interstitial H in amorphous In-Hf-Zn-O with an In:Hf:Zn atomic ratio of 3:1:2, 145-atom sample no. 6, Fermi level at the conduction band minimum, against ½H2
functional: hybrid DFT (HSE06)
remark: a learned potential made the glass; not checked against measurements; includes a lasting rearrangement of the glass
formation energy of a hydroxyl with two nearby trapped electrons at the most stable site in charge state -1: -0.83 eV

unpassivated surface of amorphous Al2O3, etch step CHF3(g) → CF2 (near the surface, with no covalent bond to it) + F (on 1 Al) + H (on 1 O) (CHF3 breaking its C-F bond), 1.11 nm² cell
functional: RPBE//r²SCAN+rVV10
remark: not checked against measurements; one patch of a glass that a learned potential made; other bonds change too
E_act (adsorbed reactants → TS): 0.46 eV
TS energy relative to isolated reactants: 0.36 eV
reverse activation barrier: 0.35 eV

silanol-terminated SiO2(101) in the α-cristobalite structure, α_OH = 4.9 OH/nm² (single silanols only), reaction O-BEt2* + O3 → O-BEt(OOOEt)* (oxidant's insertion; following O-H* + BEt3 → O-BEt2* + C2H6; the grafted B is bonded to one O of the surface), 1.63 nm² cell
functional: ωB97M-V//r²SCAN+rVV10
remark: not checked against measurements
reaction energy from separated reactants to product: -3.84 eV

SiH3N(CH3)2 adsorbed on Si-terminated IrSi(011) (axes b < a < c) precovered with 7.6 Cl per nm², 1.57 nm² cell
functional: rev-vdW-DF2
remark: this method missed its lab check on clean surfaces; it may split as it lands
ΔE_ads (negative for stable adsorption): -0.45 eV

amorphous In-Zn mixed oxide with a molar In-to-Zn ratio of 2:1, In atom (bonded to 5 O; 3.93 Å from the defect) at an O vacancy (charge +2; the missing O was bonded to 2 In and 2 Zn; nearest metals Zn at 2.0 Å, In at 2.2 Å, Zn at 2.3 Å, In at 2.4 Å and In at 3.6 Å)
functional: HSE06 on r²SCAN geometries
remark: such values missed their lab check, which had only other elements; a learned potential made the glass; includes a lasting rearrangement of the glass
¹¹⁵In quadrupolar coupling constant C_Q: 172 MHz

H-terminated Si(100)-(2×1) (one H per dimer atom), etch step (*Si)2(*SiH)Si• + XeF2(g) → (*Si)2(*SiH)SiF + XeF(g) (the dangling bond taking F from XeF2), 1.18 nm² cell
functional: HSE06-D3(BJ)//r²SCAN+rVV10
remark: this method missed its lab check on barriers; no saddle was found; other bonds change too; semilocal DFT tends to lower or remove radicals' barriers
overall barrier height (greatest energy of any state above any preceding one, desorption steps included): 3.06 eV

Cu3Al in Pmmn, isolated 0.89 nm thick (001) slab, with the a axis shorter than b, 8 atomic layers, both faces Al/Cu-terminated and cut 0.77 Å above the next Cu layer
functional: PBEsol on rescaled r²SCAN geometries
remark: this method missed its lab check on elements' work functions
Φ: 4.55 eV

Ta2O5 (amorphous, 4.7 surface OH per nm²), Si atom (in ClH2Si; bonded to 2 H and Cl, and to O of the surface) of reacted SiH2Cl2 (split into ClH2Si (on O) and Cl (on Ta)), coverage 0.79 per nm²
functional: HSE06 ΔSCF on r²SCAN+rVV10 geometries
remark: not checked against measurements; one small patch, and a learned potential made the glass; the surface is metastable, as it has a lower form; other products may be lower
binding-energy shift ΔE_B of the Si 2p3/2 level from that of Si bound to 2 H and 2 Cl in gaseous SiH2Cl2: -2.10 eV